{"formula": "potassium strontium rhodium hydride (KSrRhH6)", "sg": "F-43m", "case": "neutral H monovacancy, 36-atom cell", "xc": "r²SCAN", "average displacement of first-nearest-neighbor atoms away from the defect site [Å]": 0.014, "largest displacement magnitude among host-lattice atoms [Å]": 0.058}